crystal & space group & case & theory & remark & ionization energy [eV] \\
\hline
perovskite CuSeO3 & Pnma & (101) surface, ending in O over 2 Se, 2 O and 2 O, from the bulk band edges & HSE & - & 7.7 \\
orthorhombic NaBF4 & - & (010) facet, 2 F termination above NaB, from the bulk band edges & r²SCAN & - & 9.9 \\
TiSi2O6 & C2/c, monoclinic & (100) facet, a half layer of O termination above Si, a half layer of O and O, from the bulk band edges & r²SCAN & - & 8.5 \\
Mg3CdSe4 & P-43m, cubic & (110) facet, Mg2Se2 termination above MgCdSe2, from the bulk band edges & HSE & - & 6.7 \\
GaP2O6F & C2/c, monoclinic & (021) facet, O termination above PO2F, from the bulk band edges & HSE & - & 10.7 \\
SrTa4O11 & P6322 & (10-10) surface, ending in 2 O over 2 O and 2 Ta, from the bulk band edges & HSE & - & 7.8 \\
Rb2TeO3 & C2/m, monoclinic & (110) facet, O termination above Te, Rb and O, from the bulk band edges & HSE & - & 5.8 \\
AgZn2GaS4 & I-42m, tetragonal & (110) facet, S termination above 2 Zn, from the bulk band edges & HSE & - & 6.8 \\
InGaN2 & I-42d, tetragonal & (110) facet, N termination above InGa, from the bulk band edges & r²SCAN & - & 5.6 \\
CaCl2·6H2O & P321, trigonal & (10-10) facet, H termination above ClH2, from the bulk band edges & HSE & - & 7.7 \\
hexagonal NdPO4 & - & (11-20) facet, a half layer of O termination above a half layer of O, a half layer of Nd2P2, a half layer of O, 2 O, a half layer of O and NdP, from the bulk band edges & r²SCAN & 4f levels left out & 7.8 \\
KBrO4 & Pnma, orthorhombic & (100) facet, O (out of 3 O) termination above Br, 2 O (out of 3 O), K, O, O, K and 3 O, from the bulk band edges & HSE & - & 9.9 \\
CdZnTe2 & Cm, monoclinic & (11-1) facet, CdZnTe2 termination above CdZnTe2, from the bulk band edges & HSE & - & 5.7 \\
Ca4Bi2O & I4/mmm, tetragonal & (110) facet, a half layer of Ca termination above Ca2Bi2O, from the bulk band edges & r2SCAN+rVV10 & - & 2.6 \\
Ca2Nb2O7 & P21 & (10-1) surface, ending in O over O and Ca, from the bulk band edges & r²SCAN & - & 6.9 \\
BaCu2GeS4 & P3121, trigonal & (10-10) facet, S termination above S and BaCu, from the bulk band edges & r²SCAN & - & 4.6 \\
Ag2PbO2 & C2/c & (11-1) surface, ending in half a plane of Ag over PbO, from the bulk band edges & r²SCAN & - & 4.8 \\
InIrSe3 & R-3, rhombohedral & (0001) facet, In termination above 3 Se, from the bulk band edges & r2SCAN+rVV10 & - & 4.6 \\
CoC2O4·2H2O & C2/c, monoclinic & (100) facet, H termination above O, from the bulk band edges & r2SCAN+U+rVV10 & - & 5.6 \\
C12H10MgO5S & C2/c, monoclinic & (010) facet, S termination above 2 O, from the bulk band edges & r2SCAN+rVV10 & - & 6.0 \\
γ-LiIO3 & - & (110) facet, LiO termination above Li, from the bulk band edges & r²SCAN & - & 7.0 \\
RuAl2 & Fddd, orthorhombic & (010) facet, Al termination above Ru, from the bulk band edges & HSE & - & 4.5 \\
CaTaO2N & Pmc21, orthorhombic & (100) facet, N termination above Ta, from the bulk band edges & r²SCAN & - & 5.7 \\
scheelite-type SrZnF4 & - & (112) facet, F termination above 2 F, from the bulk band edges & r²SCAN & - & 8.9 \\
Cd2SnSiAs4 & I-4 & (110) surface, ending in As over CdSn, from the bulk band edges & r2SCAN+rVV10 & - & 5.1 \\
rhombohedral AgBiSe2 & R-3m, rhombohedral & (0001) facet, a half layer of Ag termination above Se, from the bulk band edges & HSE & - & 5.0 \\
In3AlAs4 & P-43m, cubic & (110) facet, As termination above 2 In, from the bulk band edges & HSE & - & 5.4 \\
NdFe3(BO3)4 & R32 & (11-23) surface, ending in O over 2 O, O and Nd, from the bulk band edges & r2SCAN+U & 4f levels left out & 7.0 \\
La3AuSiS7 & P63, hexagonal & (11-20) facet, La termination above S, La and 2 S, from the bulk band edges & r²SCAN & - & 4.2 \\
Rb2PtS2 & Immm, orthorhombic & (001) facet, Rb termination above PtS2, from the bulk band edges & r2SCAN+rVV10 & The ionisation energy lies outside the usual range, so it may be wrong & 1.8 \\
HfSe3 & P21/m, monoclinic & (10-1) facet, Se termination above 2 Se, from the bulk band edges & HSE & - & 5.5 \\
Ba2CaIn2P4 & C2/m, monoclinic & (001) facet, Ba termination above P, from the bulk band edges & HSE & The ionisation energy lies outside the usual range, so it may be wrong & 1.9 \\